Calculated properties

At the r2SCAN level, manganese replacing molybdenum at a (112)[11̄0] symmetrical tilt boundary in C11b MoSi₂ (4.89 solutes per nm² of boundary) shows a smallest distance between an manganese atom and any silicon atom of 2.41 Å, a q_Bader(Mn solute) of 0.23 e and a grain boundary expansion relative to the clean boundary, measured along the boundary normal of -0.07 Å.